ordered Sn0.375Si0.125Ge0.5 in Amm2, #38, neutral Si-on-Ge antisite defect (Si_Ge) (site 2 of 3), 32-atom supercell by GGA-PBEsol => electronic DOS in a window of about ±0.4 eV centered on the Fermi energy 0.111 states/eV per atom
Ti2CoCu3Al2 in Pm by r2SCAN+rVV10 => electronic DOS in a window of about ±0.4 eV centered on the Fermi energy 0.639 states/eV per atom
ordered Mg2.5Zn0.5In in C2/m, #12, In-site Sn (Sn_In), substitution level 1/8 by r2SCAN+SOC => electronic DOS in a window of about ±0.4 eV centered on the Fermi energy 0.356 states/eV per atom
Zr2Cu2Si2AsP in P4mm by optB88-vdW => electronic DOS in a window of about ±0.4 eV centered on the Fermi energy 0.196 states/eV per atom
delta-Al3Ni2 in P-3m1, Fe substituting for Al (11-fold site), 1 in 18 by r²SCAN => electronic DOS in a window of about ±0.4 eV centered on the Fermi energy 0.315 states/eV per atom, spin polarisation near the Fermi level -5.08 %, total spin magnetic moment of the cell 3.862 μB, highest spin magnetic moment among all atomic sites 3.224 μB
Ca3Pd4Sn2 in C2/m, #12 by r²SCAN (remark: doubtful) => electronic DOS in a window of about ±0.4 eV centered on the Fermi energy 0.429 states/eV per atom
1T'-tantalum(IV) telluride by r2SCAN+D3(BJ) => electronic DOS in a window of about ±0.4 eV centered on the Fermi energy 0.375 states/eV per atom
Sc3CuAl2 in P4/mmm, #123 by r2SCAN+SOC => electronic DOS in a window of about ±0.4 eV centered on the Fermi energy 0.614 states/eV per atom
ordered Hf0.25Zr0.25Ti0.5Si2 in Pmm2, #25, neutral vacant Ti site (Va_Ti) (site 1 of 2), 48-atom supercell by HSE => electronic DOS in a window of about ±0.4 eV centered on the Fermi energy 0.188 states/eV per atom
BaCrNiAs2 in I-4m2, #119 by TASK (remark: doubtful) => electronic DOS in a window of about ±0.4 eV centered on the Fermi energy 0.386 states/eV per atom, spin polarisation near the Fermi level 91.64 %, highest spin magnetic moment among all atomic sites 3.231 μB
InBiO2 in R-3m, #166, In-site Cd (Cd_In), substitution level 1/7 by r²SCAN => electronic DOS in a window of about ±0.4 eV centered on the Fermi energy 0.131 states/eV per atom
Ti5W3C4 in R3m by SOGGA => electronic DOS in a window of about ±0.4 eV centered on the Fermi energy 0.676 states/eV per atom